First-principles data

tetragonal BaZrO<sub>3</sub> (BZO) (I4/mcm, No. 140) | GGA-PBE | unit-cell parameter a: 5.990 angstrom | c-axis length: 8.474 angstrom
orthorhombic TiTaSi<sub>4</sub> (F222, No. 22) | GGA-PBE | unit-cell parameter a: 4.824 angstrom | lattice parameter b: 8.349 angstrom | c-axis length: 8.626 angstrom | calculated density: 6.522 g/cm^3 | nearest-neighbor distance averaged over all atoms: 2.550 angstrom | shortest interatomic distance d<sub>min</sub>: 2.530 angstrom